Simulation summary

1,5-cyclooctadiene adsorbed as an adlayer on Ru(0001), 1.59 nm² cell, cod: 1,5-cyclooctadiene / optB88-vdW//rev-vdW-DF2 (remark: not checked against measurements) / integral adsorption energy per adsorbate at 0.6 nm⁻² (negative if bound): -2.16 eV / integral adsorption energy per adsorbate at 1.3 nm⁻² (negative if bound): -2.02 eV / integral adsorption energy per adsorbate at 1.9 nm⁻² (negative if bound): -1.95 eV / integral adsorption energy per adsorbate at 3.1 nm⁻² (negative if bound): -1.63 eV
ethylbenzene-covered Mo(321), 1.11 nm² cell, PhEt: ethylbenzene / RPBE//rev-vdW-DF2 (remark: not checked against measurements) / integral adsorption energy per adsorbate at 0.9 nm⁻² (negative if bound): -0.91 eV / integral adsorption energy per adsorbate at 1.8 nm⁻² (negative if bound): -0.70 eV / integral adsorption energy per adsorbate at 2.7 nm⁻² (negative if bound): -0.22 eV / integral adsorption energy per adsorbate at 3.6 nm⁻² (negative if bound): 0.77 eV